{"compound": "a-InGaZnO4 at a low density of 4.75 g/cm³", "system": "H atom (neighbours Ga at 1.54 Å (which has 3 O); nearest O at 2.62 and 2.85 Å) at an O vacancy holding one H (charge -1; as H on metal; the missing O was bonded to 1 In, 1 Ga and 1 Zn; nearest metals In at 1.7 Å, Zn at 1.8 Å, Ga at 2.3 Å, In at 3.7 Å and In at 4.2 Å)", "method": "LAK on r²SCAN geometries", "remark": "such values missed their lab check, which had only other elements; a learned potential made the glass; metals trap two of the electrons, and in HSE06 such forms are almost never as stable as charge +1", "²H NMR quadrupolar coupling parameter C_Q [MHz]": 0.082, "electric-field-gradient (EFG) asymmetry η": 0.07}
{"compound": "amorphous In2O3", "system": "H atom (neighbours In at 1.74 Å (which has 4 O); nearest O at 2.66 and 2.75 Å) at an O vacancy holding two H (charge 0; as two H on metals; the missing O was bonded to 4 In; nearest metals In at 2.1 Å, In at 2.4 Å, In at 2.7 Å, In at 2.8 Å and In at 3.5 Å)", "method": "r2SCAN", "remark": "such values missed their lab check, which had only other elements; a learned potential made the glass; includes a lasting rearrangement of the glass", "²H NMR quadrupolar coupling parameter C_Q [MHz]": 0.052, "electric-field-gradient (EFG) asymmetry η": 0.24}